Formula  Symmetry  Case  Functional  Result
CrGaGeO6  P42nm  -  r2SCAN+U  root-mean-square displacement of gallium along the c axis at 298 K 0.054 Å; r.m.s. amplitude of thermal vibration of Ga transverse to the c-axis at T = 298 K 0.065 Å; root-mean-square displacement of chromium along the c axis at 298 K 0.050 Å; r.m.s. amplitude of thermal vibration of Cr transverse to the c-axis at T = 298 K 0.062 Å; root-mean-square displacement of germanium along the c axis at 298 K 0.052 Å; r.m.s. amplitude of thermal vibration of Ge transverse to the c-axis at T = 298 K 0.060 Å
CdSbP  C2  -  HSE06 + SOC  intrinsic σ/τ along the most conductive axis at 600 K 0.015 ×10¹⁸ per Ω m s; intrinsic σ/τ along the most conductive axis at 900 K 0.25 ×10¹⁸ per Ω m s; second-largest principal value of intrinsic σ/τ at 600 K 0.0071 ×10¹⁸ per Ω m s; second-largest principal value of intrinsic σ/τ at 900 K 0.13 ×10¹⁸ per Ω m s; undoped σ/τ along the least conducting axis at 600 K 0.0021 ×10¹⁸ per Ω m s; undoped σ/τ along the least conducting axis at 900 K 0.045 ×10¹⁸ per Ω m s
Sr2BaO3  P-3m1  p-type transport  r2SCAN + SOC  absolute Seebeck coefficient S(T = 900 K) at doping level N = 1e+18 cm⁻³ 912 μV K⁻¹; absolute Seebeck coefficient S(T = 900 K) at doping level N = 1e+19 cm⁻³ 714 μV K⁻¹; absolute Seebeck coefficient S(T = 900 K) at doping level N = 1e+20 cm⁻³ 516 μV K⁻¹; absolute Seebeck coefficient S(T = 900 K) at doping level N = 1e+21 cm⁻³ 319 μV K⁻¹
Ca2GeB2O7  P-421m  -  r2SCAN  powder d_eff 0.03 pm/V; max. d_SHG (all polarizations parallel) 0.04 pm/V; Miller δ 0.003 pm/V
murdochite-type MnMg6O8  -  -  PBEsol+U  wavenumber ν̃ of the most intense IR line 417 cm⁻¹; integrated molar absorption coefficient of the strongest IR band 5269 km/mol; sum of IR intensities 8537 km/mol; highest longitudinal-optic (LO) polar mode frequency 690 cm⁻¹
Ba3MoO6  P21/c  -  r2SCAN  dimensionless Fröhlich coupling strength for electrons 3.02; stabilisation energy of the electron polaron 184 meV; m*_pol (electron) 1.8 m0; averaged LO-phonon energy ELO 59 meV
orthorhombic PdSe2  -  p-type transport  HSE06 + SOC  maximum power factor per unit relaxation time (PF/τ) at 300 K 8.0 ×10¹⁰ W/(m K² s); maximum power factor per unit relaxation time (PF/τ) at 600 K 19 ×10¹⁰ W/(m K² s); maximum power factor per unit relaxation time (PF/τ) at 900 K 30 ×10¹⁰ W/(m K² s)
GaInZnTe2Se2  P1  -  r2SCAN  powder d_eff 52.3 pm/V; max. d_SHG (all polarizations parallel) 80.2 pm/V; Miller δ 0.166 pm/V